crystal, case, functional, remark, +4/+2 trap level above the valence band edge of amorphous InGa3Zn2O8 [eV]
O vacancy with 2 added H atoms near the amorphous Al2O3/amorphous InGa3Zn2O8 interface, 2.6 angstroms inside the InGa3Zn2O8 (amorphous) from interface 1, TASK, one site in one model; the glass itself may hold the carrier; the passivant doesn't stay bonded at the defect; includes a wider rearrangement of the stack; an unsure charge correction; its depth differs with its charge; the same calculation in HSE06 missed its lab check, 1.98